Simulation summary

Nb3CrC2N2 [P3m1, no. 156], spin polarisation off by r²SCAN -> electronic DOS in a window of about ±0.4 eV centered on the Fermi energy 0.544 states/eV per atom